Computed values

Q: What does PBE+D3 give for a neutral Mg vacancy in KMgH3 in Pm-3m (40-atom cell, from the pure elements)?
A: The formation energy is 5.53 eV.

Task: estimate the GGA-PBEsol result for the neutral B interstitial (Bᵢ) in Pt₃Au₂Ag in #38 (36 atoms per supercell, pure elements as reference).
Answer: formation energy -0.01 eV

Q: What does GGA-PBEsol give for a neutral vacancy on the Ga sublattice (VGa) in InGaO₃ in #148 (40 atoms per supercell, pure elements as reference)?
A: The formation energy is 9.68 eV.

Q: What does PET-MAD-S 1.6 (machine-learned potential) give for a neutral vacancy on the Se sublattice (VSe) in pyrite-type palladium diselenide (Se-rich environment, 24 atoms per supercell)?
A: The formation energy is 1.20 eV.

Task: estimate the GGA-PBEsol result for a neutral Y interstitial in LiYS2 in R-3m (28-atom cell, from the pure elements).
Answer: formation energy -0.86 eV

Task: estimate the LDA result for a neutral As-on-Pt antisite defect (AsPt) in platinum diarsenide (PtAs₂) in #164 (As-rich environment, 27 atoms per supercell) (remark: doubtful: it includes the strain energy of another functional's geometry).
Answer: formation energy 0.28 eV

Q: What does revPBE give for a neutral vacancy on the N sublattice (VN) (next to 1 In and 5 Sc) in Sc₅InN₆ in #12 (24 atoms per supercell, pure elements as reference) (remark: doubtful: it includes the strain energy of another functional's geometry)?
A: The formation energy is 2.90 eV.

Task: estimate the GGA-PBEsol result for the neutral Ge self-interstitial (Geᵢ) in ordered GeS₀.₅Te₀.₅ in #6 (32 atoms per supercell, pure elements as reference).
Answer: formation energy 0.90 eV

Q: What does LDA give for a neutral Mo-on-Zr antisite defect (MoZr) (site 1 of 2) in Zr₃MoC₄ in #166 (32 atoms per supercell, pure elements as reference) (remark: doubtful: it includes the strain energy of another functional's geometry)?
A: The formation energy is 2.29 eV.

Task: estimate the GGA-PBEsol result for a neutral vacancy on the Si sublattice (VSi) (next to 4 Si) in ordered Ge₀.₂₅Si₀.₇₅ in #10 (Ge-rich environment, 32 atoms per supercell) (remark: doubtful: it includes the strain energy of another functional's geometry).
Answer: formation energy 3.59 eV

Task: estimate the GGA-PBE result for a neutral vacancy on the Al sublattice (VAl) (next to 1 As and 3 P) in Ga₃Al₃P₅As in #1 (24 atoms per supercell, pure elements as reference).
Answer: formation energy 4.41 eV

Task: estimate the GGA-PBEsol result for the neutral N interstitial (Nᵢ) in ScTaC₂ in #166 (28 atoms per supercell, pure elements as reference).
Answer: formation energy 2.85 eV

Task: estimate the MACE-MPA-0+D3(BJ) (machine-learned potential) result for a neutral vacancy on the Cl sublattice (VCl) in zirconium nitride chloride (ZrNCl) in #166 (24 atoms per supercell, pure elements as reference).
Answer: formation energy 3.61 eV

Q: What does r²SCAN give for a neutral As-on-Ga antisite defect (AsGa) (site 2 of 4) in In₃Ga₄P₅As₂ in #8 (28 atoms per supercell, pure elements as reference)?
A: The formation energy is 2.51 eV.

Task: estimate the PET-OMAD-S (machine-learned potential) result for a neutral vacancy on the Ge sublattice (VGe) in A15 Ta₃Ge (Ta-rich environment, 32 atoms per supercell).
Answer: formation energy 3.40 eV

Q: What does r²SCAN give for the neutral B interstitial (Bᵢ) in TaW₂MoSi₈ in #10 (24 atoms per supercell, pure elements as reference)?
A: The formation energy is 1.47 eV.

Q: What does GGA-PBEsol give for a neutral vacancy on the Ge sublattice (VGe) in ordered TiSi₀.₇₅Ge₀.₂₅ in #69 (32 atoms per supercell, pure elements as reference)?
A: The formation energy is 2.06 eV.

Task: estimate the SevenNet-0 (machine-learned potential) result for a neutral vacancy on the W sublattice (VW) in NbWS₂Se₂ in #156 (24 atoms per supercell, pure elements as reference) (remark: doubtful: it includes the strain energy of another functional's geometry).
Answer: formation energy 3.36 eV

Q: What does PBE+D3(BJ) give for a neutral H interstitial in MoVS2Te2 in P3m1 (24-atom cell, from the pure elements)?
A: The formation energy is -0.17 eV.

Q: What does WC give for a neutral Ge-on-Si antisite defect (GeSi) (site 1 of 2) in ordered Si₀.₇₅Ge₀.₂₅O₂ in #5 (24 atoms per supercell, pure elements as reference) (remark: doubtful: it includes the strain energy of another functional's geometry)?
A: The formation energy is 3.75 eV.

Q: What does AM05 give for a neutral Te-on-In antisite (5-fold site) in a sheet of In2Al2Se3Te3 (20-atom cell, from the pure elements) (remark: doubtful: it includes the strain energy of another functional's geometry)?
A: The formation energy is 1.41 eV.

Q: What does r²SCAN give for a neutral vacancy on the Mg sublattice (VMg) in C15 MgZn₂ in #227 (Mg-rich environment, 24 atoms per supercell) (remark: doubtful: it includes the strain energy of another functional's geometry)?
A: The formation energy is 1.04 eV.

Q: What does GGA-PBE give for a neutral vacancy on the As sublattice (VAs) (next to 1 Ga and 3 In) in ordered In₀.₈Ga₀.₂As in #8 (30 atoms per supercell, pure elements as reference)?
A: The formation energy is 2.45 eV.

Q: What does r2SCAN+D3(BJ) give for the neutral Al self-interstitial (Alᵢ) in ordered Ga₀.₂Al₀.₈As₀.₆Sb₀.₄ in #8 (30 atoms per supercell, pure elements as reference) (remark: doubtful: it includes the strain energy of another functional's geometry)?
A: The formation energy is 2.81 eV.